Calculated properties

Formula & Space group & System & Method & E_f (5 nm NP, from slabs relaxed by MLIP, not DFT) [eV atom⁻¹] \\
\hline
VCoSi & Pnma & - & r2SCAN, with faces that a learned potential relaxed and DFT didn't & -0.277 \\
Fe5Ga2Sb2 & P4_2/m & - & r2SCAN, with faces that a learned potential relaxed and DFT didn't & 0.276 \\
MgSi24As28 & C2/m & - & r2SCAN+rVV10, with faces that a learned potential relaxed and DFT didn't & 0.021 \\
WC-type molybdenum mononitride & - & face: (0 0 1) & PBEsol, with faces that a learned potential relaxed and DFT didn't & -0.317 \\
Zr6GeBiN2 & Pmmn & - & PBEsol, with faces that a learned potential relaxed and DFT didn't & -0.925 \\
Ba4GeO6 & R-3c & - & r2SCAN, with faces that a learned potential relaxed and DFT didn't & -2.507 \\
ordered In0.5Ga0.5Bi & I-42d & face: (0 0 1) & r2SCAN+rVV10, with faces that a learned potential relaxed and DFT didn't & 0.113 \\
Mn3Al4Si3 & P4/nmm & - & r2SCAN, with faces that a learned potential relaxed and DFT didn't & -0.064 \\